First-principles data

- fluorinated m-HfO2(-111) at a coverage of 18.3 F atoms nm⁻², surface Hf atom (bonded to 4 F and 4 O; 2.2 Å below the adsorbate-free surface's top heavy atom; one of 2 alike) beside reacted HfI4 (split into HfI3 (on F) and I (on Hf)), coverage 0.76 per nm²: r2SCAN on r2SCAN+rVV10 geometries (remark: the surface is metastable, as it has a lower form; other products may be lower) Bader charge of Hf (ground state) 2.74 e, range of the initial-state Hf 4f7/2 shifts over the like atoms (highest less lowest) 0.19 eV